{"formula": "FeB2", "sg": "No. 62", "xc": "r2SCAN's bands fitted to HSE06's (with spin-orbit coupling)", "E_g of the adopted band structure in HSE06 with spin-orbit interaction [eV]": 1.17}
{"formula": "AcN", "sg": "No. 186", "xc": "r2SCAN's bands fitted to HSE06's (with spin-orbit coupling)", "E_g of the adopted band structure in HSE06 with spin-orbit interaction [eV]": 0.81}
{"formula": "Ca3SbN", "sg": "Pm-3m", "xc": "r2SCAN's bands fitted to HSE06's (with spin-orbit coupling)", "E_g of the adopted band structure in HSE06 with spin-orbit interaction [eV]": 0.97}
{"formula": "Be2ZnSe3", "sg": "No. 9", "xc": "r2SCAN's bands fitted to HSE06's (with spin-orbit coupling)", "E_g of the adopted band structure in HSE06 with spin-orbit interaction [eV]": 3.39}
{"formula": "Sb2Te3", "sg": "No. 62", "xc": "r2SCAN's bands fitted to HSE06's (with spin-orbit coupling)", "E_g of the adopted band structure in HSE06 with spin-orbit interaction [eV]": 0.53}
{"formula": "VZn2N3", "sg": "No. 36", "xc": "r2SCAN's bands fitted to HSE06's (with spin-orbit coupling)", "E_g of the adopted band structure in HSE06 with spin-orbit interaction [eV]": 2.34}
{"formula": "CuAlSeS", "sg": "Cc", "case": "temperature: 600, bands: hse06, carriers: holes, doping: 19", "xc": "r2SCAN's bands fitted to HSE06's (with spin-orbit coupling)", "E_g of the adopted band structure in HSE06 with spin-orbit interaction [eV]": 2.69}
{"formula": "GaLiTeS", "sg": "No. 33", "case": "temperature: 600, bands: hse06, carriers: electrons, doping: 19", "xc": "r2SCAN's bands fitted to HSE06's (with spin-orbit coupling)", "E_g of the adopted band structure in HSE06 with spin-orbit interaction [eV]": 3.01}
{"formula": "ZnMg4Se5", "sg": "No. 160", "xc": "r2SCAN's bands fitted to HSE06's (with spin-orbit coupling)", "E_g of the adopted band structure in HSE06 with spin-orbit interaction [eV]": 2.88}
{"formula": "BaSnGe3O9", "sg": "P-6c2", "xc": "r2SCAN's bands fitted to HSE06's (with spin-orbit coupling)", "E_g of the adopted band structure in HSE06 with spin-orbit interaction [eV]": 4.88}
{"formula": "Th3PN3", "sg": "No. 148", "xc": "r2SCAN's bands fitted to HSE06's (with spin-orbit coupling)", "E_g of the adopted band structure in HSE06 with spin-orbit interaction [eV]": 1.13}
{"formula": "USc2O6", "sg": "No. 136", "xc": "r2SCAN's bands fitted to HSE06's (with spin-orbit coupling)", "E_g of the adopted band structure in HSE06 with spin-orbit interaction [eV]": 3.67}
{"formula": "Hg3Tl2Te4", "sg": "No. 15", "xc": "r2SCAN's bands fitted to HSE06's (with spin-orbit coupling)", "E_g of the adopted band structure in HSE06 with spin-orbit interaction [eV]": 1.13}
{"formula": "SnS", "sg": "No. 62", "xc": "r2SCAN's bands fitted to HSE06's (with spin-orbit coupling)", "E_g of the adopted band structure in HSE06 with spin-orbit interaction [eV]": 0.91}
{"formula": "AgLaOSe", "sg": "No. 129", "xc": "r2SCAN's bands fitted to HSE06's (with spin-orbit coupling)", "E_g of the adopted band structure in HSE06 with spin-orbit interaction [eV]": 2.06}
{"formula": "Na3P", "sg": "No. 194", "xc": "r2SCAN's bands fitted to HSE06's (with spin-orbit coupling)", "E_g of the adopted band structure in HSE06 with spin-orbit interaction [eV]": 1.39}
{"formula": "CdAg2GeS4", "sg": "No. 33", "xc": "r2SCAN's bands fitted to HSE06's (with spin-orbit coupling)", "E_g of the adopted band structure in HSE06 with spin-orbit interaction [eV]": 2.02}
{"formula": "RbYTe2", "sg": "P63/mmc", "xc": "r2SCAN's bands fitted to HSE06's (with spin-orbit coupling)", "E_g of the adopted band structure in HSE06 with spin-orbit interaction [eV]": 1.73}
{"formula": "chalcopyrite BeGeP2", "xc": "r2SCAN's bands fitted to HSE06's (with spin-orbit coupling)", "E_g of the adopted band structure in HSE06 with spin-orbit interaction [eV]": 1.58}
{"formula": "InZnAsSe", "sg": "No. 31", "case": "temperature: 900, bands: hse06, carriers: electrons, doping: 19", "xc": "r2SCAN's bands fitted to HSE06's (with spin-orbit coupling)", "E_g of the adopted band structure in HSE06 with spin-orbit interaction [eV]": 1.02}
{"formula": "CdCa3O4", "sg": "No. 59", "xc": "r2SCAN's bands fitted to HSE06's (with spin-orbit coupling)", "E_g of the adopted band structure in HSE06 with spin-orbit interaction [eV]": 3.17}
{"formula": "HfH2S", "sg": "No. 160", "xc": "r2SCAN's bands fitted to HSE06's (with spin-orbit coupling)", "E_g of the adopted band structure in HSE06 with spin-orbit interaction [eV]": 0.98}
{"formula": "Sn7GeO16", "sg": "Immm", "xc": "r2SCAN's bands fitted to HSE06's (with spin-orbit coupling)", "E_g of the adopted band structure in HSE06 with spin-orbit interaction [eV]": 2.84}
{"formula": "RbAs", "sg": "No. 19", "xc": "r2SCAN's bands fitted to HSE06's (with spin-orbit coupling)", "E_g of the adopted band structure in HSE06 with spin-orbit interaction [eV]": 1.23}
{"formula": "Mo2Zn3O9", "sg": "No. 11", "xc": "r2SCAN's bands fitted to HSE06's (with spin-orbit coupling)", "E_g of the adopted band structure in HSE06 with spin-orbit interaction [eV]": 4.50}
{"formula": "AlS", "sg": "No. 194", "xc": "r2SCAN's bands fitted to HSE06's (with spin-orbit coupling)", "E_g of the adopted band structure in HSE06 with spin-orbit interaction [eV]": 2.10}
{"formula": "wurtzite LiI", "xc": "r2SCAN's bands fitted to HSE06's (with spin-orbit coupling)", "E_g of the adopted band structure in HSE06 with spin-orbit interaction [eV]": 5.12}
{"formula": "AgNa2Sb", "sg": "No. 63", "xc": "r2SCAN's bands fitted to HSE06's (with spin-orbit coupling)", "E_g of the adopted band structure in HSE06 with spin-orbit interaction [eV]": 1.01}
{"formula": "ZnBeGe2As4", "sg": "No. 82", "xc": "r2SCAN's bands fitted to HSE06's (with spin-orbit coupling)", "E_g of the adopted band structure in HSE06 with spin-orbit interaction [eV]": 1.19}
{"formula": "Al2SiTe", "sg": "No. 122", "xc": "r2SCAN's bands fitted to HSE06's (with spin-orbit coupling)", "E_g of the adopted band structure in HSE06 with spin-orbit interaction [eV]": 1.46}
{"formula": "Ga2Cu2TeSe3", "sg": "No. 5", "xc": "r2SCAN's bands fitted to HSE06's (with spin-orbit coupling)", "E_g of the adopted band structure in HSE06 with spin-orbit interaction [eV]": 1.25}
{"formula": "BiSrSe2F", "sg": "No. 11", "case": "temperature: 900, bands: hse06, carriers: electrons, doping: 19", "xc": "r2SCAN's bands fitted to HSE06's (with spin-orbit coupling)", "E_g of the adopted band structure in HSE06 with spin-orbit interaction [eV]": 0.48}